DFT results

Task: estimate the PBE result for cadmium tin diphosphide (CdSnP2) (No. 160).
Answer: formation energy -0.05 eV per atom
Experimentally, CdSnP2 (I-42d) has a formation enthalpy of -89.8 kJ/mol.

Q: What does PBE give for a neutral Sc interstitial in cubic Sc2O3 (Ia-3) (40-atom cell)?
A: The largest spin moment on one atom is 0.228 μB.